DFT results

| Crystal | Symmetry | System | Theory | Remark | Result | observed |
|---|---|---|---|---|---|---|
| tetragonal tantalum molybdenum boride TaMo2B2 | P4/mbm, no. 127 | ε_biax = +0.8% in the (001) plane | PET-OMat-S (machine-learned potential) | - | V/N 12.0 Å³ per atom | - |
| Zr4FeNi | I422 | - | r²SCAN | - | bulk modulus K 120 GPa | - |
| rhombohedral Ca-Ni-In compound Ca3Ni8In | R3m, no. 160 | pressurized to 10 GPa | r²SCAN | - | dilatation ΔV/V -7.165 % | - |
| InGaAl2P2SbAs | Cm | -3% biaxial strain in the (010) plane, other dimensions held | PET-OMat-S+D3(BJ) (machine-learned potential) | - | E_strained − E_unstrained 22.34 meV per atom; average in-plane stress (tensile positive) -5.224 GPa | - |
| trigonal In2B4N5P | P3m1, no. 156 | - | DFT-LDA | doubtful | average DOS within approximately ±0.4 eV of the Fermi level 0.241 states/eV per atom | - |
| rhombohedral cesium potassium silver antimonide Cs3K2AgSb2 | R-3m, no. 166 | ε_biax = -1.2% in the (10-10) plane | MVS | - | computed E_g 2.10 eV | - |
| tetragonal Cs2TaOI5 | I4mm, no. 107 | - | HSE | - | density 4.535 g/cm3; mean distance to the closest neighbouring atom 2.876 angstrom; a 8.169 angstrom; unit-cell parameter c 12.04 angstrom; average distance from the I site to its first coordination shell 2.853 angstrom | - |
| Ti2ZrRuN4 | P-6m2 | - | DFT-LDA | - | average DOS within approximately ±0.2 eV of the Fermi level 0.675 states/eV per atom | - |
| monoclinic hafnium tantalum tin sulfide HfTaSnS6 | Cm, no. 8 | - | r²SCAN+SOC | doubtful: it includes the strain energy of another functional's geometry | formation energy per atom -1.13 eV/atom | - |
| HfPdNi2Si4 | Pm | +2.4% uniaxial strain along [001] | HSE | - | computed E_g 0.00 eV | - |
| trigonal Y-Zn-Ga compound Y3Zn2Ga | P-3m1, no. 164 | (0001) in-plane biaxial strain of +2.4%, no out-of-plane cell relaxation | DFT-LDA | - | average DOS within approximately ±0.2 eV of the Fermi level 0.938 states/eV per atom | - |
| cubic Cr-Sn compound Cr13Sn3 | Pm-3m, no. 221 | - | PET-OMat-S (machine-learned potential) | without LO-TO splitting | highest Γ-point phonon frequency 287 1/cm | - |
| monoclinic As2SO2 | C2, no. 5 | (001) in-plane biaxial strain of +4.5%, no out-of-plane cell relaxation | HSE06+BSE | - | lowest direct exciton binding energy 0.754 eV; lowest bright exciton energy 3.132 eV; n at 589 nm including e–h interaction 2.388 | - |
| cubic Au-Co-Sn compound Au2CoSn | F-43m, no. 216 | - | GGA-PBEsol | - | magnetic moment 0.29 μB per atom | - |
| tetragonal NbAsO5 | P4/nmm, no. 129 | - | sX-LDA | - | computed E_g 4.93 eV | - |
| Sc2Ge2O7 | C2/m | at 9 GPa | r²SCAN | doubtful | hole conductivity effective mass (directional harmonic mean) 2.298 mₑ | - |
| orthorhombic Ag2CaGeS2Se2 | Fmm2, no. 42 | - | GW (G0W0@r²SCAN) | - | computed E_g 2.17 eV | - |
| Cr3PtAu4 | P2/m | -1.2% uniaxial strain along [100] | GGA-PBEsol | - | magnetic moment 0.00 μB per atom | - |
| hexagonal Mn-Al-Sn compound MnAl6Sn2 | P-62m, no. 189 | - | MACE-MPA-0 (machine-learned potential) | - | C44 14.67 GPa; Poisson's ratio from the Hill-averaged bulk and shear moduli 0.425; longitudinal sound velocity v_l (polycrystalline) 4.096 km/s; transverse elastic wave velocity in the polycrystal 1.477 km/s; Debye temperature (elastic) 189.3 K | - |
| orthorhombic AgSbS2 | Pma2, no. 28 | - | MACE-MPA-0+D3(BJ) (machine-learned potential) | - | formation energy per atom -0.24 eV/atom | AgSbS2 (phase not stated): formation enthalpy = -103 kJ/mol (298 K, EMF) |
| cubic lithium magnesium silicide Li2MgSi | F-43m, no. 216 | - | HSE | - | computed lowest direct band-gap energy E_dir 2.643 eV | - |
| NaCrHfTe4 | Cm | spins alternating (001) planes | r²SCAN+rVV10 | - | magnetic moment 0.00 μB per atom | - |
| tetragonal molybdenum platinum palladium silicide MoPtPdSi3 | P4mm, no. 99 | pressurized to 20 GPa | rev-vdW-DF2 | - | average DOS within approximately ±0.2 eV of the Fermi level 0.609 states/eV per atom | - |
| Co3Pd | Pmmn | - | DFT-LDA | - | average DOS within approximately ±0.2 eV of the Fermi level 0.799 states/eV per atom; degree of spin polarisation around E_F -60.45 %; max. atomic spin moment m_s 1.752 μB | - |